Calculated properties

With rev-vdW-DF2, we obtain for the band of the antisymmetric Hf-Cl stretch of Cl bonded to Hf (2 modes per cell) at the reacting site after the step HfCl4 → HfCl3* + Cl* on bare Cu(111) (0.9 nm² cell) (remark: the product may have lower forms) a mean length of the stretching bonds of 2.332 Å. Calculations on S in place of W at the WSi$_{2}$(110) (tetragonal) / TiN(111) (Ti-terminated) coincidence interface (interfacial solute density of one atom per 0.71 nm², 4:9 surface cells in coincidence at 0.2°, TiN side strained by 1.2% and 0.4%) with RPBE (remark: not checked against measurements; an idealized interface, with no sites tried inside the TiN; the solute relaxes over 1 Å off that site) yield a segregation energy from a substitutional site in bulk WSi2 (negative if bound) (most stable site) of -3.04 eV.